compound; space group; system; functional; remark; result
SnC2O6; C2; -; vdW-DF-cx; -; m_h* (harmonic average over directions) 2.086 m_0
Mg3HgS2Te2; No. 156; -; GGA-PBEsol; -; m_h* (harmonic average over directions) 0.227 m_0
SbS2; No. 15; -; GGA-PBEsol; doubtful: the gap is so narrow that the bands may be inverted; m_h* (harmonic average over directions) 0.812 m_0
I-AuBr; I41/amd; +3.6% shear strain between [001] and [100]; r2SCAN+D3(BJ); -; "m_h* (harmonic average over directions) 0.470 m_0; strain energy 0.095 meV/atom; shear stress 0.025 GPa"
Sn2LaKO6; No. 123; (110) plane strained biaxially by -1%; GGA-PBE; doubtful; m_h* (harmonic average over directions) 1.943 m_0
ScAlO3 (scandium aluminate); No. 155; P = 2 GPa; GGA-PBEsol; doubtful; m_h* (harmonic average over directions) 1.742 m_0
PbSb2O6-type SrSb2O6; P-31m; -; GGA-PBEsol; -; m_h* (harmonic average over directions) 3.594 m_0
NbTaNa2O6; No. 225; -; LAK; doubtful; m_h* (harmonic average over directions) 1.609 m_0
smithsonite (zinc carbonate); No. 167; (10-10) plane strained biaxially by +3%; GGA-PBEsol; -; "m_h* (harmonic average over directions) 1.528 m_0; strain energy 8.717 meV/atom; mean in-plane stress (negative in compression) 5.266 GPa"
calcite CaCO3; R-3c; +1.5% shear strain between [1-100] and [0001]; LAK; doubtful; m_h* (harmonic average over directions) 2.667 m_0
Al12P6BiSb4As; No. 8; -; GGA-PBEsol; -; m_h* (harmonic average over directions) 0.224 m_0
alpha-boron suboxide; -; +1.6% uniaxial strain parallel to [1-100]; GGA-PBEsol; doubtful; m_h* (harmonic average over directions) 0.533 m_0
Cd3SeTe2; Imm2; -; TPSS; -; m_h* (harmonic average over directions) 0.171 m_0
CdNa2Se2O6; No. 166; -; revTPSS; -; m_h* (harmonic average over directions) 4.576 m_0
monoclinic silver orthovanadate; -; (001) plane strained biaxially by -0.75%; GGA-PBEsol; -; "m_h* (harmonic average over directions) 1.092 m_0; strain energy 0.264 meV/atom; mean in-plane stress (negative in compression) -0.412 GPa"
cubic perovskite yttrium orthoaluminate; No. 221; -; WC; -; m_h* (harmonic average over directions) 0.732 m_0
GeSi5N8; Pm; -3% biaxial strain in the (010) plane; GFN1-xTB (tight binding); -; "m_h* (harmonic average over directions) 1.715 m_0; strain energy 25.56 meV/atom; mean in-plane stress (negative in compression) -12.09 GPa"
WMoS2Se2; No. 187; -; DFT-LDA; -; m_h* (harmonic average over directions) 0.759 m_0
KAs4O6I; No. 191; (0001) plane strained biaxially by +0.5%; GGA-PBE; -; "m_h* (harmonic average over directions) 1.116 m_0; strain energy 0.432 meV/atom; mean in-plane stress (negative in compression) 0.818 GPa"
beta-sodium hexafluoroarsenate; -; constrained to the NaPF6 lattice; GLLB-SC; doubtful; m_h* (harmonic average over directions) 5.660 m_0
V2NbTaO10; No. 6; -; GGA-PBE; -; m_h* (harmonic average over directions) 2.693 m_0
LiScF4 (lithium scandium tetrafluoride); No. 166; +3% [0001]/[1-100] shear strain; GGA-PBEsol; doubtful; m_h* (harmonic average over directions) 2.265 m_0
AlBN2; No. 25; -; r²SCAN; -; m_h* (harmonic average over directions) 1.802 m_0
MnCdS2; No. 8; -; vdW-DF-cx; -; "m_h* (harmonic average over directions) 0.308 m_0; largest atomic spin magnetic moment 4.437 μB"